Calculated properties

r2SCAN meta-GGA predicts that a neutral vacant Br site (Va_{Br}) (6-fold site) in Tl5Br3I2 in No. 12 (30-atom cell) has an average outward displacement of the defect's nearest neighbors of -0.160 Å and a largest displacement of a host atom of 0.272 Å.
rev-vdW-DF2 gives a sheet of Mo3S2Se3Te in Cm (1 layer) (remark: doubtful) an electron affinity (EA) of 3.66 eV.
r2SCAN+D3(BJ) predicts that In on the Mg site (In_{Mg}) in ilmenite MgTiO3 (1 in 8) has a substitutional energy of 4.27 eV.
DFT (PBEsol) predicts that Ni substituting for Zn (8-fold site) in Ca5Zn3 in Fmmm (1 in 12) has an average DOS within approximately ±0.4 eV of the Fermi level of 0.860 states/eV per atom.
r2SCAN meta-GGA gives HfS2 in Fd-3m a K_0 of 49 GPa. Experimentally, HfS2 (P-3m1) has a bulk modulus of 31.9 GPa.
DFT-LDA gives Si on the As site (Si_{As}) in Sc3AsS2 in No. 164 (1 in 4) an average DOS within approximately ±0.4 eV of the Fermi level of 0.430 states/eV per atom.
HSE06 hybrid DFT predicts that a freestanding sheet of Bi2Te3 has a theoretical max. energy gap near E_F of 1.655 eV and a theoretical electronic gap between occupied and empty levels of 1.655 eV.
HSE06 hybrid DFT predicts that a neutral Al vacancy (site 6 of 6) in Al6BP7 in R3m (56-atom cell) (remark: doubtful) has a total spin moment m_s of the cell of 0.500 μ_B and a largest on-site spin moment of 0.163 μ_B.
HSE06+D3(BJ) gives Cd on the As site (Cd_{As}) (6-fold site) in alpha-As2Te3 (1 in 12) (remark: doubtful: it includes the strain energy of another functional's geometry) a substitutional energy of -0.16 eV.
HSE06+D3(BJ) predicts that Bi substituting for Zr (site 1 of 4) in HfZr4Se7Te3 in P3m1 (25% Bi) has an average DOS within approximately ±0.4 eV of the Fermi level of 0.185 states/eV per atom.
HSE06 hybrid DFT predicts that a neutral vacant Ga site (Va_{Ga}) in a sheet of InGaTe2 (36-atom cell) (remark: doubtful) has a work function of 5.68 eV.
HSE12s predicts that As on the Se site (As_{Se}) (site 1 of 5) in TaW3Se5Te3 in No. 156 (1 in 15) has an average DOS within approximately ±0.4 eV of the Fermi level of 0.288 states/eV per atom.